- Hf$_{2}$TiO$_{6}$ [P2$_{1}$/c]: r²SCAN energy of the self-trapped electron level below the conduction band edge 0.84 eV, energy gain on self-trapping of an excess electron 0.29 eV, energy gain from electron self-localization on a metal or metalloid atom 0.29 eV
- CaLaAl [P6$_{3}$/mmc]: r²SCAN formation energy per atom -0.33 eV/atom
- Zr$_{4}$C$_{2}$PCl$_{2}$ [P6$_{3}$/mmc]: r²SCAN volume per atom 17.6 Å³ per atom
- BaPtO3 [Pm-3m]: r²SCAN net magnetic moment μ 0.00 μB/atom
- Li2CdSiS4 [P-421m]: r²SCAN volume per atom 21.0 Å³ per atom
- CsRbNaTlF$_{6}$ [F$\bar{4}$3m]: r²SCAN energy gain on self-trapping of an excess electron 1.27 eV, energy of the self-trapped electron level below the conduction band edge 3.11 eV, energy gain from electron self-localization on a metal or metalloid atom 1.27 eV
- HfPd$_{2}$Zn [Fm$\bar{3}$m]: r²SCAN formation energy per atom -0.68 eV/atom
- CaLu2O4 [Cmcm]: HSE calculated band gap 4.76 eV
- In$_{2}$Te$_{2}$Se [Cc]: r²SCAN+rVV10 lowest optical phonon frequency at Γ 32 1/cm, highest Γ-point phonon frequency including LO–TO splitting 236 1/cm
- YScAl [I4/mmm], compare: mixture: BEEF-vdW against the same mixture relaxed again formation energy from competing phases (BEEF-vdW) 48 meV/atom
- Ce$_{2}$Ta$_{4}$C$_{5}$ [C2/m], (001) slab: r²SCAN workfunction 2.45 eV
- Ti4TaWRe2Cd2 [P4mm]: r²SCAN+rVV10 volume per atom 16.7 Å³ per atom
- In3Al5O12 [Ia-3d]: HSE calculated direct band gap 4.29 eV
- Pb3Se2S [Pmmn]: r²SCAN+rVV10 formation energy per atom -0.67 eV/atom
- CsBa$_{2}$Sr$_{4}$Ca$_{2}$H$_{5}$S$_{6}$ [I4/mmm]: r²SCAN0 calculated band gap 4.20 eV
- Ti$_{8}$C$_{2}$N [C2/m]: r²SCAN formation energy per atom -0.72 eV/atom
- ScVO$_{4}$ [Cmcm]: HSE net magnetic moment μ 0.00 μB/atom
- CrVN$_{2}$ [P6$_{3}$/mmc]: r²SCAN crystallographic density D$_{x}$ 6.27 g/cm³, energy relative to the most stable decomposition products 65 meV/atom, cohesive energy per atom 5.48 eV/atom, D(E$_{F}$) 0.09 per eV per atom
- Ho$_{5}$Zr$_{3}$Ir$_{2}$Al$_{2}$ [F$\bar{4}$3m]: r²SCAN volume per atom 23.4 Å³ per atom
- BaMg2Bi2 [I4/mmm]: r²SCAN+rVV10 formation energy per atom -0.77 eV/atom
- chalcopyrite InGaP$_{2}$: r²SCAN shear modulus 44 GPa, Young's modulus 112 GPa
- Ni$_{2}$SiP$_{5}$ [C2/m], (011) slab, spin-restricted: r²SCAN surface formation energy 1.02 J m-2
- CoAsP [P2$_{1}$/c]: the study of doping limits (r²SCAN, against HSE06's band edges) p-type doping limit relative to the valence band maximum -0.54 eV, n-type doping limit below the conduction band minimum -0.77 eV
- Lu$_{7}$HfW$_{11}$SbO$_{48}$ [P1]: HSE calculated direct band gap 5.58 eV, calculated E$_{g}$ (with SOC) 5.54 eV
- Rb3BiO3 [P213]: r²SCAN area-weighted mean surface energy from the Wulff construction 0.30 J m-2, ECS flatness 1, elongation of the equilibrium crystal shape 1, sphericity of the equilibrium crystal shape 0.94, formation energy at a particle size of 5 nm -1.416 eV/atom
- InS [I4/mmm]: r²SCAN+rVV10 elongation of the equilibrium crystal shape 1.75, ECS flatness 1, percentage of total facet area from the dominant form in the equilibrium morphology 40 %, area-weighted mean surface energy from the Wulff construction 0.49 J m-2, formation energy at a particle size of 5 nm -0.595 eV/atom, sphericity of the equilibrium crystal shape 0.91
- Ga4Sb3S4 [C2], no spin: r²SCAN+D4 crystallographic density D$_{x}$ 4.29 g/cm³
- Ca$_{2}$Y$_{2}$Te$_{5}$ [P$\bar{3}$m1]: r²SCAN+rVV10 crystallographic density D$_{x}$ 4.95 g/cm³, energy relative to the most stable decomposition products 42 meV/atom, cohesive energy per atom 4.60 eV/atom
- Al$_{13}$O$_{9}$ [Pmc2$_{1}$]: r²SCAN+rVV10 crystallographic density D$_{x}$ 3.05 g/cm³, energy relative to the most stable decomposition products 105 meV/atom, cohesive energy per atom 5.57 eV/atom, D(E$_{F}$) 0.11 per eV per atom
- KSrZnSiC$_{6}$ [P$\bar{6}$m2]: r²SCAN net magnetic moment μ 0.00 μB/atom
- Yb$_{6}$Nb$_{13}$C$_{18}$ [R$\bar{3}$]: r²SCAN formation energy per atom -0.55 eV/atom
- Cu$_{2}$BeGeS$_{4}$ [I$\bar{4}$]: r²SCAN volume per atom 17.1 Å³ per atom